Simulation summary

WC predicts that KTlRuF6 [#216] (remark: doubtful: it includes the strain energy of another functional's geometry) has a formation energy of -2.03 eV per atom.
DFT (PBEsol) predicts that VCo3 [#139] has a formation energy of -0.15 eV per atom.
DFT (PBEsol) predicts that Ca4SiGeO8 [#65] has a formation energy of -2.83 eV per atom.
GAM gives KNaNb2S6 [Cm] a formation energy of -0.72 eV per atom.